tetragonal Zn4AgFe (space group No. 123) | r2SCAN meta-GGA | local magnetic moment on Fe: 2.90 μB
Rb2LiNbS4 (space group P-1) | r2SCAN+rVV10 | Nb–S nearest-neighbor distance: 2.26 angstrom | Li–S nearest-neighbor distance: 2.38 angstrom | Rb–S nearest-neighbor distance: 3.28 angstrom